First-principles data

[r2SCAN+rVV10] TiMo3Te8 in Cm, neutral Te vacancy (site 2 of 4), 24-atom cell: avg. 1NN radial relaxation around the defect (+ outward, − inward) = -0.045 Å, maximum host-atom displacement = 0.068 Å
[r²SCAN] Si6C in R3m, point defect Vac_Si^0 (site 11 of 12), 42-atom cell: avg. 1NN radial relaxation around the defect (+ outward, − inward) = -0.421 Å, maximum host-atom displacement = 0.743 Å